Task: estimate the DFT (r2SCAN) result for rhombohedral Pu(NO$_{2}$)$_{3}$ (space group R3m, #160).
Answer: electron density-of-states effective mass 12 m0, effective conduction band density of states (300 K) 1e+21 per cm³, splitting between the lowest CB and the next like-spin CB 0.00 eV, hole mass 40 m0, m$_{h}$* (DOS) 17 m0 and VB effective density of states at 300 K 1.7e+21 per cm³

Task: estimate the r2SCAN+rVV10 result for tetragonal LiTlSe$_{2}$ (space group I$\bar{4}$2d, #122).
Answer: electron density-of-states effective mass 0.22 m0, effective conduction band density of states (300 K) 2.5e+18 per cm³, ΔE to next CB 1.19 eV, hole mass 0.89 m0, m$_{h}$* (DOS) 1.7 m0 and VB effective density of states at 300 K 5.8e+19 per cm³

Q: What does r2SCAN+rVV10 give for monoclinic RbLiWS$_{4}$ (space group P2$_{1}$/m, #11)?
A: The electron density-of-states effective mass is 2.0 m0, the effective conduction band density of states (300 K) is 6.8e+19 per cm³, the ΔE to next CB is 0.17 eV, the hole mass is 1.7 m0, the m$_{h}$* (DOS) is 2.6 m0 and the VB effective density of states at 300 K is 1.1e+20 per cm³.

Q: What does DFT (r2SCAN) give for KOCN (space group R3m)?
A: The electron density-of-states effective mass is 0.67 m0, the effective conduction band density of states (300 K) is 1.4e+19 per cm³, the ΔE to next CB is 3.47 eV, the hole mass is 4.6 m0, the m$_{h}$* (DOS) is 7.5 m0 and the VB effective density of states at 300 K is 5.1e+20 per cm³.

Task: estimate the r2SCAN+rVV10 result for monoclinic AuGaTe (space group P2$_{1}$/c, #14).
Answer: electron density-of-states effective mass 0.47 m0, effective conduction band density of states (300 K) 8.2e+18 per cm³, ΔE to next CB 0.24 eV, hole mass 0.25 m0, m$_{h}$* (DOS) 0.64 m0 and VB effective density of states at 300 K 1.3e+19 per cm³

Q: What does DFT (r2SCAN) give for trigonal RbNaSiF$_{6}$ (space group P312, #149)?
A: The electron density-of-states effective mass is 0.62 m0, the effective conduction band density of states (300 K) is 1.2e+19 per cm³, the ΔE to next CB is 3.09 eV, the m$_{h}$* (DOS) is 48 m0, the VB effective density of states at 300 K is 8.3e+21 per cm³ and the E(VB) − E(VB−1) is 0.00 eV.

Q: What does r2SCAN+U+rVV10 give for hexagonal FrNiBr$_{3}$ (space group P6$_{3}$/mmc, #194)?
A: The electron density-of-states effective mass is 8.4 m0, the effective conduction band density of states (300 K) is 6.1e+20 per cm³, the splitting between the lowest CB and the next like-spin CB is 0.00 eV, the hole mass is 2.8 m0, the m$_{h}$* (DOS) is 7.4 m0 and the VB effective density of states at 300 K is 5.1e+20 per cm³.

Task: estimate the DFT (r2SCAN) result for orthorhombic lithium thioantimonate (Li$_{3}$SbS$_{4}$) (space group Pmn2$_{1}$, #31).
Answer: electron density-of-states effective mass 2.5 m0, effective conduction band density of states (300 K) 9.9e+19 per cm³, ΔE to next CB 0.00 eV, hole mass 2.5 m0, m$_{h}$* (DOS) 3.1 m0 and VB effective density of states at 300 K 1.4e+20 per cm³

Q: What does DFT (r2SCAN) give for Ag2ScInS4 (space group I-4)?
A: The electron density-of-states effective mass is 0.41 m0, the effective conduction band density of states (300 K) is 6.5e+18 per cm³, the ΔE to next CB is 0.77 eV, the hole mass is 3.2 m0, the m$_{h}$* (DOS) is 6.7 m0 and the VB effective density of states at 300 K is 4.3e+20 per cm³.

Task: estimate the DFT (r2SCAN) result for triclinic CuMgP$_{2}$O$_{7}$ (space group P$\bar{1}$, #2).
Answer: electron density-of-states effective mass 13 m0, effective conduction band density of states (300 K) 1.2e+21 per cm³, splitting between the lowest CB and the next like-spin CB 0.00 eV, hole mass 30 m0, m$_{h}$* (DOS) 18 m0 and VB effective density of states at 300 K 1.8e+21 per cm³

Task: estimate the DFT (r2SCAN) result for monoclinic LaBeThN$_{3}$ (space group P2$_{1}$/m, #11).
Answer: electron density-of-states effective mass 0.66 m0, effective conduction band density of states (300 K) 1.3e+19 per cm³, ΔE to next CB 1.01 eV, hole mass 0.94 m0, m$_{h}$* (DOS) 2.2 m0 and VB effective density of states at 300 K 8.2e+19 per cm³

Q: What does DFT (r2SCAN) give for trigonal Sr$_{3}$P$_{6}$O$_{6}$N$_{8}$ (space group P$\bar{3}$, #147)?
A: The electron density-of-states effective mass is 0.72 m0, the effective conduction band density of states (300 K) is 1.5e+19 per cm³, the ΔE to next CB is 0.59 eV, the hole mass is 1.5 m0, the m$_{h}$* (DOS) is 3.3 m0 and the VB effective density of states at 300 K is 1.5e+20 per cm³.

Q: What does r2SCAN+rVV10 give for monoclinic Tl$_{2}$ZrSeS$_{2}$ (space group P2$_{1}$/m, #11)?
A: The electron density-of-states effective mass is 2.4 m0, the effective conduction band density of states (300 K) is 9.1e+19 per cm³, the ΔE to next CB is 0.16 eV, the hole mass is 0.39 m0, the m$_{h}$* (DOS) is 0.55 m0 and the VB effective density of states at 300 K is 1e+19 per cm³.

Task: estimate the DFT (r2SCAN) result for monoclinic AgGeTeO$_{6}$ (space group C2/c, #15).
Answer: electron density-of-states effective mass 4.8 m0, effective conduction band density of states (300 K) 2.6e+20 per cm³, splitting between the lowest CB and the next like-spin CB 0.00 eV, hole mass 2.5 m0, m$_{h}$* (DOS) 4.7 m0 and VB effective density of states at 300 K 2.5e+20 per cm³

Task: estimate the r2SCAN+rVV10 result for monoclinic C$_{14}$H$_{13}$NOS (space group P2$_{1}$, #4).
Answer: electron density-of-states effective mass 13 m0, effective conduction band density of states (300 K) 1.2e+21 per cm³, ΔE to next CB 0.00 eV, hole mass 10 m0, m$_{h}$* (DOS) 7.7 m0 and VB effective density of states at 300 K 5.4e+20 per cm³

Task: estimate the DFT (r2SCAN) result for monoclinic TlCuTc$_{2}$O$_{8}$ (space group C2/m, #12).
Answer: electron density-of-states effective mass 1.5 m0, effective conduction band density of states (300 K) 4.7e+19 per cm³, ΔE to next CB 0.27 eV, hole mass 2.6 m0, m$_{h}$* (DOS) 2.6 m0 and VB effective density of states at 300 K 1.1e+20 per cm³

Q: What does DFT (r2SCAN) give for monoclinic K$_{4}$Tl$_{3}$MnO$_{8}$ (space group C2/m, #12)?
A: The electron density-of-states effective mass is 0.39 m0, the effective conduction band density of states (300 K) is 6.1e+18 per cm³, the splitting between the lowest CB and the next like-spin CB is 0.73 eV, the hole mass is 4.7 m0, the m$_{h}$* (DOS) is 4.8 m0 and the VB effective density of states at 300 K is 2.7e+20 per cm³.

Task: estimate the r2SCAN+rVV10 result for monoclinic CsInTe$_{2}$ (space group C2/c, #15).
Answer: electron density-of-states effective mass 0.26 m0, effective conduction band density of states (300 K) 3.3e+18 per cm³, ΔE to next CB 0.10 eV, hole mass 1.0 m0, m$_{h}$* (DOS) 3.7 m0 and VB effective density of states at 300 K 1.8e+20 per cm³

Q: What does r2SCAN+rVV10 give for Cs2PbO2 (space group P-1)?
A: The electron density-of-states effective mass is 0.90 m0, the effective conduction band density of states (300 K) is 2.1e+19 per cm³, the ΔE to next CB is 0.58 eV, the hole mass is 2.6 m0, the m$_{h}$* (DOS) is 3.2 m0 and the VB effective density of states at 300 K is 1.5e+20 per cm³.

Task: estimate the r2SCAN+rVV10 result for orthorhombic Fr$_{2}$S$_{2}$ (space group Immm, #71).
Answer: electron density-of-states effective mass 0.83 m0, effective conduction band density of states (300 K) 1.9e+19 per cm³, ΔE to next CB 1.18 eV, hole mass 1.2 m0, m$_{h}$* (DOS) 1.3 m0 and VB effective density of states at 300 K 3.5e+19 per cm³

Task: estimate the r2SCAN+U+rVV10 result for trigonal Mn$_{3}$SBr$_{7}$ (space group P3, #143).
Answer: electron density-of-states effective mass 2.5 m0, effective conduction band density of states (300 K) 9.7e+19 per cm³, splitting between the lowest CB and the next like-spin CB 0.01 eV, separation between the spin-up and spin-down conduction band minima 2.29 eV, hole mass 1.6 m0 and m$_{h}$* (DOS) 1.2 m0

Task: estimate the r2SCAN+rVV10 result for Sb2O3 (space group C2/m).
Answer: electron density-of-states effective mass 2.7 m0, effective conduction band density of states (300 K) 1.1e+20 per cm³, ΔE to next CB 0.54 eV, hole mass 1.0 m0, m$_{h}$* (DOS) 3.2 m0 and VB effective density of states at 300 K 1.4e+20 per cm³

Task: estimate the DFT (r2SCAN) result for monoclinic GdBiO$_{3}$ (space group Cm, #8).
Answer: electron density-of-states effective mass 1.1 m0, effective conduction band density of states (300 K) 2.9e+19 per cm³, splitting between the lowest CB and the next like-spin CB 0.15 eV, hole mass 3.7 m0, m$_{h}$* (DOS) 7.7 m0 and VB effective density of states at 300 K 5.4e+20 per cm³

Task: estimate the r2SCAN+U result for rhombohedral CuNiF$_{6}$ (space group R$\bar{3}$, #148).
Answer: electron density-of-states effective mass 14 m0, effective conduction band density of states (300 K) 1.3e+21 per cm³, splitting between the lowest CB and the next like-spin CB 1.34 eV, separation between the spin-up and spin-down conduction band minima 0.33 eV, hole mass 9.8 m0 and m$_{h}$* (DOS) 12 m0